First-principles data

Ca-doped polar orthorhombic Hf0.5Zr0.5O2 (Pca2₁) with Ca on 3.12% of cation sites and charge-compensating vacancies on 1.56% of O sites, (001) film at -3% biaxial strain, one quasi-random Zr16Hf15CaO63 cell, single domain, axis 1 the long one and 3 along the polarization as counted from fluorite | LDA (remark: not checked against measurements) | piezoelectric constant e31 0.25 C/m² | piezoelectric constant e32 -2.03 C/m² | piezoelectric constant e15 0.19 C/m² | piezoelectric constant e24 0.96 C/m²
3C-SiC (space group F-43m) doped with 1.8×10²¹ cm⁻³ Ge occupying 3.7% of the C sites, periodic array of neutral dopants, at the undoped r2SCAN lattice, site symmetry -43m | r2SCAN (remark: not checked against measurements) | mean nearest-neighbor distance of Ge 2.138 Å | displacement of Ge from the lattice site 0.00 Å | mean nearest-neighbor distance of the replaced atom in the undoped host 1.887 Å
silicon (100)-(2×1) with a single fluorine on each dimer atom, etch step (*Si)2SiF2 → the surface without it + SiF2(g) (SiF2 leaving; once the site has reacted with 1 F2), 1.18 nm² cell | RPBE//r2SCAN+rVV10 (remark: not checked against measurements) | reaction energy (to the adsorbed products, before desorption) 2.08 eV
elementary step CH2C(O)O* + O* → CHC(O)O* + OH* on Mo(321) | rev-vdW-DF2 (remark: not checked against measurements) | reaction energy (each species adsorbed separately) 0.35 eV
m-HfO2, Re(Hf), net spin 0 μB at charge +3 and 1 μB at charge +2 | HSE06 (remark: the host also self-traps holes; such energies were too low in their lab check) | vertical emission energy if radiative (hole capture at charge +2) 0.36 eV | vertical photoionization energy (hole release from charge +3) 2.15 eV
reaction H2* + Cl* → HCl* + H* on Al/Ni-terminated NiAl(110) precovered with 8.5 Cl per nm², 0.94 nm² cell | RPBE//rev-vdW-DF2 (remark: not checked against measurements) | reaction energy (each species adsorbed separately) -0.08 eV
bare InP(110), Si atom (in C3H9Si; bonded to 3 C, and to P of the surface) of the adsorbed product of the step SiMe3(NMe2) → SiMe3* + NMe2*, coverage 0.68 per nm² | PBEsol ΔSCF on r2SCAN+rVV10 geometries (remark: not checked against measurements; the product may have lower forms) | core-level Si 2p3/2 binding-energy shift (relative to Si bonded to N and 3 C in gaseous SiMe3(NMe2)) -0.74 eV
the gas-phase dissociation WCl3Br2 → WCl3Br + Br | B2GP-PLYP-D3(BJ)//ωB97X-D3(BJ) (remark: not checked against measurements) | bond dissociation energy at 0 K 2.31 eV
clean (100) surface of copper, etch step XeF2(g) → F (on 2 Cu) + XeF (on 2 Cu) (XeF2 breaking its Xe-F bond), 1.01 nm² cell | r2SCAN+rVV10 | zero-point correction to the reaction energy (from the separated reactants to the product) -0.01 eV
reaction Rh(CH2CHCH2)(CO)2(g) + 3 O3(g) → Rh(s) + 5/6 CH3CHCH2(g) + 5/2 CO2(g) + 3 O2(g) | r2SCAN+rVV10//rev-vdW-DF2 (remark: this method missed its lab check, putting depositions too far uphill) | electronic reaction energy -13.03 eV | reaction free energy with each gas at 1 bar (200 °C) -14.34 eV | reaction free energy with each gas at 1 bar (300 °C) -14.63 eV | reaction free energy with each gas at 1 bar (400 °C) -14.91 eV
clean RuAl(110), C atom (bonded to H, 2 C and Mg; one of 4 alike) of intact adsorbed MgCp2, coverage 1.00 per nm² | RPBE ΔSCF on r2SCAN+rVV10 geometries (remark: not checked against measurements; partly dissociated, with a bond stretched by over 18%; at best metastable, as a reacted form is lower) | core-level C 1s binding-energy shift (relative to C bonded to H, 2 C and Mg in gaseous MgCp2, after adding the adsorbate-free surface's work function) -1.24 eV
α-quartz SiO2 (space group P3221), C on Si's site next to Ga on Si's site, charge 0, spin 1/2, about C1 symmetry, nucleus: Ga with 4 O at 1.77 to 1.95 Å, part of the defect, 3.55 Å from the atom with the most spin | DD-PBE0 on HSE06 geometries | quadrupole coupling eQVzz/h of ⁶⁹Ga 54.3 MHz | net spin on the atom (in its Voronoi cell) 0.000 electrons
low-density amorphous InGaZnO4 (5.53 g/cm³) with one O atom replaced by F, at an O site originally bonded to Ga at 1.85 Å, Zn at 1.87 Å, Zn at 1.97 Å | HSE06 (remark: a learned potential made the glass; not checked against measurements; one site in one model; includes a lasting rearrangement of the glass) | transition level below conduction band (+1/-1) -0.87 eV
reaction Cu(hfac)(vtms)* → Cu(CF3C(O)CC(CF3)O)(vtms)* + H* on Al-terminated θ-CuAl2(001) precovered with 5.5 CH3 per nm², 1.83 nm² cell, hfac: hexafluoroacetylacetonate, vtms: vinyltrimethylsilane, SiC5H12 | r2SCAN+rVV10//rev-vdW-DF2 (remark: the same calculation in rev-vdW-DF2 missed its lab check on clean surfaces' barriers; the surface itself rearranges; the layer rearranges into a higher form than its reference, and a lower one may exist; it may split as it lands) | activation barrier from the adsorbed reactant 1.97 eV
amorphous InGaZnO_x (In/Ga/Zn molar ratio 1/3/2), O atom (bonded to 1 In and 2 Ga; 3.84 Å from the defect) at an O vacancy (charge 0; the missing O was bonded to 1 In, 1 Ga and 1 Zn; nearest metals Zn at 1.7 Å, In at 2.0 Å, Ga at 2.6 Å, Zn at 3.2 Å and Ga at 3.6 Å) | LAK on r2SCAN geometries (remark: such values missed their lab check; a learned potential made the glass) | quadrupole coupling C_Q of ¹⁷O 2.01 MHz
amorphous ternary oxide containing indium and gallium in a mole ratio of 3 to 1, In atom (bonded to 6 O; 3.75 Å from the defect) at an O vacancy holding two H (charge 0; as two H on metals; the missing O was bonded to 2 In and 2 Ga; nearest metals Ga at 2.1 Å, In at 2.1 Å, Ga at 2.2 Å, In at 2.5 Å and Ga at 3.3 Å) | LAK on r2SCAN geometries (remark: such values missed their lab check, which had only other elements; a learned potential made the glass) | quadrupole coupling C_Q of ¹¹⁵In -246 MHz
intermediate IM2 in the Ge-Si bond-breaking reaction of HF2⁻(aq) with the SiGe model cluster GeH(SiH3)F-SiH3, 3 further explicit waters, etchant at 1 mol/L, associative path; at this point: with the bond broken and a new group on the center | ωB97M-V/SMD//B3LYP-D4 | Ge-Si Wiberg bond order (bond to the leaving group) 0.03 | intrinsic atomic orbital charge on the central Ge 1.10 e | intrinsic atomic orbital charge on the leaving Si -0.27 e
wurtzite GaN (space group P63mc), Li on Ga's site next to interstitial F, in its lowest form at each charge | DD-r2SCAN (remark: the pair may not be bound; not checked against measurements) | lowest principal value of the elastic dipole (positive if it expands the crystal) (charge -3, Fermi level at the valence band top) 11.9 eV | middle principal value of the elastic dipole (positive if it expands the crystal) (charge -3, Fermi level at the valence band top) 13.0 eV | highest principal value of the elastic dipole (positive if it expands the crystal) (charge -3, Fermi level at the valence band top) 21.3 eV
MoSi2 (space group I4/mmm), free-standing 0.8 nm diameter [100] nanowire, 12 atoms per repeat, as Mo4Si8, 300 K, current along the wire | PBEsol on rescaled r2SCAN geometries (remark: not checked against measurements) | ballistic conductance 3.32 G₀ | ballistic conductance per cross-sectional area 0.517 ×10¹⁵ S/m² | ratio to the bulk's ballistic conductance per area 4.39 | ratio to the bulk's conductivity (at the same constant relaxation time) 1.72
Si(NH2)4 + H2SO4 → NH3 + Si(NH2)3(OS(O)2(OH)) in aqueous solution, undissociated molecules at 1 mol/L in pure water, no explicit solvent | DLPNO-CCSD(T)/CBS//B3LYP-D4 plus ωB97M-V/SMD solvation (remark: checked against only a few measurements) | Gibbs energy of reaction at 25 °C -128.8 kJ/mol
vitreous GeS2, one H2 molecule, at one cell's bottleneck, in a ring of 9 Ge and 9 S atoms, centred 2.64 Å from the nearest atom of the undisturbed glass, closest contact H to S 2.81 Å | transition-state theory on r2SCAN+rVV10 (remark: not checked against measurements; a learned potential made the glass; one of the path's saddles is unconfirmed, so the barrier may be too low; uncertain by an order of magnitude or more; a real film may be far more permeable) | log10 of the permeability in mol/(m s Pa) (that cell's, dilute gas, 25 °C) -14.9 | log10 of the permeability in mol/(m s Pa) (that cell's, dilute gas, 200 °C) -13.7 | log10 of the permeability in mol/(m s Pa) (that cell's, dilute gas, 400 °C) -13.0
SnF4(001) facet, reaction Sn* + F* + Si(CH3)3(OCH3)(g) → Sn(OCH3)* + SiF(CH3)3(g) at a top Sn atom (originally bonded to 6 F), 1.65 nm² cell | HSE06-D3(BJ)//r2SCAN+rVV10 (remark: not checked against measurements) | reaction energy of the ligand's uptake -0.49 eV
reaction of 2 RuH2(PF3)4(g) with 6 SiH3Cl(g) to give Ru2Si3(s), 8 PF3(g), 3 SiCl2(g) and 11 H2(g) | optB88-vdW//rev-vdW-DF2 (remark: this method missed its lab check, putting depositions too far uphill) | electronic reaction energy 5.06 eV | reaction free energy with each gas at 1 bar (200 °C) -4.91 eV | reaction free energy with each gas at 1 bar (300 °C) -6.78 eV | reaction free energy with each gas at 1 bar (400 °C) -8.63 eV
the gas-phase dissociative ionization e⁻ + CH2=CMeCOOMe → CH3C(CH2)CO + OCH3⁺ (rearranged) + 2 e⁻, parent molecule: methyl methacrylate | B2GP-PLYP-D3(BJ)//ωB97X-D3(BJ) (remark: this method's mean absolute error is over its lab check's limit) | thermochemical threshold energy at 0 K 11.29 eV